With DD-r²SCANH, we obtain for gallium substituting for thallium (GaTl) (site 1 of 2) in TlInBr<sub>3</sub> (space group R3) (1 of 6 replaced) a computed largest gap near E<sub>F</sub> of 3.071 eV and a computed occupied-unoccupied gap of 3.071 eV.
Calculations on ZrPtSSe<sub>3</sub> (space group Pm) with evGW0@r²SCAN yield a computed largest gap near E<sub>F</sub> of 0.972 eV and a computed occupied-unoccupied gap of 0.972 eV.
Calculations on a neutral oxygen vacancy defect (VO) (site 3 of 7) in Al<sub>2</sub>GeSiO<sub>7</sub> (space group Cc) (periodic cell with 44 atoms) with DD-r²SCANH yield a computed largest gap near E<sub>F</sub> of 6.436 eV and a computed occupied-unoccupied gap of 6.436 eV.
Calculations on bromine substituting for fluorine (BrF) (3-fold site) in KCd<sub>2</sub>F<sub>5</sub> (space group Immm) (1 of 20 replaced) with DFT-LDA yield a computed largest gap near E<sub>F</sub> of 2.583 eV and a computed occupied-unoccupied gap of 2.583 eV.